With RPBE on rescaled r2SCAN geometries, we obtain for the bound N–vacancy pair, with the vacancy on the C site, in titanium monocarbide (space group Fm-3m) (N coordinated by 6 Ti) (remark: not checked against measurements; the lowest interstitial has a host atom off its site, which may take a high barrier to reach; in the undisturbed crystal it would dissolve less, bind to vacancies much more strongly and perhaps move faster) a vacancy trapping energy of interstitial nitrogen neglecting zero-point energy (positive when trapping is favorable) of 3.57 eV and a N–vacancy binding energy (relative to interstitial N, positive for attraction, with r2SCAN ZPE correction) of 3.58 eV.